Calculated properties

RuWNiCuAl4 (Fmm2) by hybrid DFT (HSE06) -> calculated energy band gap 0.00 eV
Ba3Sr3ZrO8 (C2/m, no. 12) by SOGGA11 -> formation energy per atom -2.38 eV atom⁻¹
Zn3Sb2O6 (P21/c) by hybrid DFT (HSE06) -> calculated energy band gap 4.15 eV
MnPdS2 (R-3m, no. 166), (10-10) surface, 5.4 Å film by DFT (r2SCAN) (remark: doubtful) -> workfunction 5.64 eV
Rh2Ni3, (001)-oriented slab, about 13 Å thick ({110} on the underlying cubic axes) by DFT (PBEsol) -> N(E) within ~0.2 eV of EF 1.920 states/eV per atom, spin polarization near the Fermi level -28.51 %, maximum local spin moment 0.713 Bohr magnetons
ThSi2-type USi2, (100) surface, 3.8 Å film by hybrid DFT (HSE06) -> N(E) within ~0.2 eV of EF 0.728 states/eV per atom
Fe7CoB4 (Amm2, no. 38), Mn substituting for Fe (site 2 of 5), 1 in 21 by BEEF-vdW -> N(E) within ~0.4 eV of EF 0.783 states/eV per atom, spin polarization near the Fermi level -24.64 %, net spin magnetization integrated over the cell 44.36 Bohr magnetons, maximum local spin moment 2.214 Bohr magnetons
CoNi2Al4 (R-3m, no. 166), (0001) surface, 12.9 Å film by rev-vdW-DF2 -> workfunction 4.44 eV
V5Al3 (I4/mmm), (100) surface, 5.5 Å film by hybrid DFT (HSE06) (remark: doubtful: it includes the strain energy of another functional's geometry) -> surface energy per unit area 2.21 J/m2
tetragonal SiS2 (I-42d), Sn substituting for Si, 1 in 16 by rev-vdW-DF2 (remark: doubtful: it includes the strain energy of another functional's geometry) -> substitutional energy 1.26 eV
BaCaSi (Pnma, no. 62), (010) surface, 5.0 Å film by r2SCAN+D3(BJ)-ATM -> surface energy per unit area 0.59 J/m2
HfN (P63/mmc, no. 194), (10-10) surface, 8.1 Å film by DFT (PBEsol) -> workfunction 3.80 eV [lab value: HfN (Fm-3m): work function 3.7 eV]
Al2V2O7 (C2/c), (001) surface, 4.8 Å film by hybrid DFT (HSE06) -> maximum local spin moment 0.813 Bohr magnetons
MgHgI2 (P63/mmc) by r2SCAN+SOC -> calculated maximum gap around the Fermi energy 3.118 eV, calculated occupied-unoccupied gap 3.118 eV
La3AgAl3Ge2 (P-62m, no. 189), (10-10) surface, 18.9 Å film by hybrid DFT (HSE06) -> calculated energy band gap 0.00 eV
Sn3GeO8 (Cm), neutral O vacancy (site 5 of 8), 36-atom cell, from the pure elements by DFT (r2SCAN) -> energy of formation 4.07 eV